First-principles data

## ordered Al<sub>0.25</sub>Ga<sub>0.75</sub>P<sub>0.5</sub>As<sub>0.5</sub> [Cm], P = 1 GPa
GFN1-xTB (tight binding) results
volume per atom: 22.4 A^3/atom

## Ca<sub>3</sub>O<sub>5</sub>Si [I4/mcm]
DFT-PBEsol results
enthalpy of formation: -3.02 eV per atom
expt.: Ca3O5Si (phase not stated): formation enthalpy -2929.2 kJ/mol (single crystal, 298 K)